DFT results

Co2Fe3Ni2 [Imm2] | PBEsol | ΔE_f 0.01 eV/atom
TiHf2NbO8 [Cm], -1.2% uniaxial strain along [001] | PBEsol | cell volume per atom 12.9 Å³ per atom
RhTi2 [I4/mmm], at 2.5 GPa | HSE06 | density of states within about 0.2 eV of the Fermi energy 0.315 states/eV per atom | Fermi velocity averaged over the Fermi surface 5.689 10⁵ m/s
ordered MgGeP1.5As0.5 [C2] | PBEsol | ΔE_f -0.28 eV/atom
Pb3NiO4 [R-3c] | HSEsol | highest spin moment of any atom 1.495 μ_B
SiGe [P-4m2], +0.5% biaxial strain in the (100) plane | PBEsol | cell volume per atom 21.6 Å³ per atom
C4H6N2Se3 [P2_1/c], on the lattice of C4H6N2S3 | HSE06+D3 | CBM effective mass 1.92 m₀
CdCoRhTa [I-4m2] | PBEsol | cell volume per atom 14.7 Å³ per atom
CCdFNaO3 [P-6m2] | PBEsol | cell volume per atom 13.2 Å³ per atom
2H-barium nickel trioxide | TPSSh | theoretical smallest direct gap 2.619 eV
As3Sc2Ti [P-3m1] | MACE-MPA-0 (machine-learned potential) (remark: without LO-TO splitting) | highest-frequency Γ mode without LO–TO splitting 256 1/cm
ordered Sc2Ta0.5Nb0.5Co3 [I4/mmm] | PBEsol | B_0 140 GPa
AgAl2S4 [P-42m] | BLYP | density of states within about 0.2 eV of the Fermi energy 0.702 states/eV per atom
AgGaS3Zn [Cm], +2% biaxial strain in the (001) plane | LDA | theoretical smallest direct gap 0.562 eV
Ta2CoIrSi2 [P-4m2] | SevenNet-0 (machine-learned potential) | B_0 199 GPa
akimotoite (magnesium metasilicate) | GLLB-SC | harmonic average of the effective mass of holes over crystal directions 2.545 m₀
Al2As5BGaIn [Cm] | PET-OMAD-S (machine-learned potential) | ΔE_f -0.18 eV/atom
SrCa5Ir2O12 [P1] | HLE16 | highest spin moment of any atom 1.552 μ_B
IrPt [I4_1/amd] | OFR2 | density of states within about 0.2 eV of the Fermi energy 1.129 states/eV per atom | Fermi velocity averaged over the Fermi surface 4.562 10⁵ m/s
UCuSn [P63/mmc], +3% biaxial strain in the (0001) plane | LDA (VWN) | density of states within about 0.2 eV of the Fermi energy 1.423 states/eV per atom | near-E_F spin polarization 37.69 % | highest spin moment of any atom 2.029 μ_B
Se8TaW3 [P-6m2], -1% uniaxial strain along [11-20] | r2SCAN+D3(BJ) | theoretical energy gap 0.00 eV
Zr3Bi2Sb [Cmcm], -3% uniaxial strain along [010] | PET-MAD-S 1.6 (machine-learned potential) | cell volume per atom 24.4 Å³ per atom
CrAu2Ni [I-4m2], -3.6% uniaxial strain along [110], other dimensions held | r2SCAN | density of states within about 0.4 eV of the Fermi energy 0.783 states/eV per atom | highest spin moment of any atom 3.543 μ_B
AuCsMnTe2 [Cmme], spins up-up-down | PBEsol | net magnetic moment μ 0.33 μ_B/atom
CdInLiSe3 [Cm], +1% biaxial strain in the (010) plane | HSE06 | CBM effective mass 0.18 m₀
FrKNaP [P-3m1] | r2SCAN | cell volume per atom 38.1 Å³ per atom
C2N2V3W [P-6m2] | PBEsol | D_calc 8.742 g/cm3 | nearest-neighbor distance averaged over all atoms 2.087 angstrom | lattice parameter along the a axis 2.810 angstrom | unit cell dimension c 10.80 angstrom | mean bond length between the W site and its 6 nearest neighbours 2.112 angstrom
CoMo5 [Cmmm] | MACE-MPA-0 (machine-learned potential) | ΔE_f 0.13 eV/atom
CoIr2W [Amm2] | r2SCAN | cell volume per atom 13.8 Å³ per atom
Au5CoNi2 [I4/mmm] | LDA (remark: doubtful: it includes the strain energy of another functional's geometry) | ΔE_f 0.19 eV/atom
Sr2RhAl [R3m] | MS-PBEl | cell volume per atom 33.8 Å³ per atom
Ta5W3 [R32], -1% uniaxial strain along [0001] | r2SCAN+rVV10 | density of states within about 0.2 eV of the Fermi energy 0.954 states/eV per atom